compound; space group; case; functional; result; experiment
ZnBeO2; #122; (110) slab; r2SCAN; E_surf 1.32 J m⁻²; -
sodium cuprate(III) (NaCuO2); #63; -; r2SCAN+U; K0 78 GPa; -
Re2AgB3; P-3m1; -; a learned potential, on a structure that the potential relaxed and DFT didn't; "equilibrium volume V0 from ML force field relaxation only (no DFT relaxation) 10.79 Å³ per atom; ΔEf with both energy and relaxation from an ML potential instead of DFT -0.270 eV atom⁻¹; ΔE_MLIP vs. competing phases (MLIP-relaxed, not DFT-relaxed) 39 meV atom⁻¹"; -
K2Cu3(SeO3)4; #2; temperature: 300; r2SCAN+U; "r2SCAN+U BTE 4ph share of heat-carrying phonon scattering at T = 300 K 24.0 %; mean free path at which the normalized cumulative κph reaches 0.5 at 300 K in r²SCAN+U BTE calculations 7.4 nm"; -
TiSn3O8; #7; -; r2SCAN; V/N 11.7 Å³ per atom; -
parsonsite (Pb2UO2(PO4)2); -; -; derived from AMSET without the carriers' screening of phonons (r2SCAN's bands fitted to HSE06's, with spin-orbit coupling), and from the phonons' Boltzmann equation (r2SCAN); maximum n-type thermoelectric figure of merit at 900 K (κL scaled from 300 K) 0; -
Ag2GaBTe4; #82; -; r2SCAN; V/N 27.5 Å³ per atom; -
aluminum antimonide (AlSb); -; temperature: 300, bands: hse06, carriers: electrons, doping: 19; AMSET (r2SCAN's bands fitted to HSE06's, with spin-orbit coupling); "S (AMSET, ne = 10¹⁹ cm⁻³, T = 300 K) -327 μV/K; maximum n-type power factor at 300 K (AMSET) 52.3 μW/(cm K²); maximum n-type power factor along the best axis at 300 K (AMSET) 52.3 μW/(cm K²); AMSET n-type PF_best/PF_worst at 300 K and the optimal doping for the best axis 1.0; peak n-type ZT at 300 K with an assumed lattice thermal conductivity 0.98"; -
La2Ti4O11; #4; -; HSEsol; V/N 11.1 Å³ per atom; -
CdGa2SnP4; #121; (211) slab; r2SCAN+rVV10; E_surf 0.98 J m⁻²; -
Sr2ZrTi(BO3)4; #2; gap: HSE06, wavelength: 589, thickness: 500; r2SCAN with independent particles and HSE06's gap, at 589 nm; "real part of the refractive index at 589 nm (provided the direct gap exceeds the photon energy) 1.84; birefringence at 589 nm (if below the direct band gap) 0.100"; -
NaTl2AgMo9Se11; P-1; -; HSE06; V/N 22.5 Å³ per atom; -
scheelite-type PWO; #88; -; r2SCAN+U; formation enthalpy -2.02 eV atom⁻¹; formation enthalpy = -1121.3 kJ/mol (tetragonal, 298 K)
ZnGeTeO6; P321; -; Boltzmann equation in r2SCAN; "coherence fraction κC/(κP + κC) at 300 K from r2SCAN BTE calculations 8.49 %; ratio of κL in the most conductive direction to that in the least conductive at 300 K (Boltzmann transport, r²SCAN) 1.19; smallest principal value of the lattice thermal conductivity tensor at 300 K calculated with the r²SCAN functional 6.50 W/m·K; mean relative phonon linewidth at 300 K (BTE, r2SCAN) 1.53 %; lattice thermal conductivity (κxx + κyy + κzz)/3 at 300 K (r2SCAN, BTE) 6.89 W/m·K"; -
Pd3Bi5Te; I4mm; -; PBEsol; magnetic moment 0.00 μB/atom; -
Ra2SrMoO6; #12; -; r2SCAN+U; "crystallographic density Dx 7.44 g/cm3; signed distance to the hull of all other phases (positive above) -60 meV atom⁻¹"; -